Computed values

| Compound | System | Functional | Remark | Electronic energy of the second transition state relative to the separated reactants (Si-Si breaks) [kJ/mol] |
|---|---|---|---|---|
| wet-etch step in which HF in water breaks the Si–Si bond of the SiF<sub>3</sub>-SiF<sub>3</sub> model of silicon | 3 additional explicit H₂O, etchant at 1 mol L⁻¹, associative reaction path | ωB97M-V/SMD//B3LYP-D4 | this method missed its lab check; no saddle was found, so a constrained structure stands in for it | -30.5 |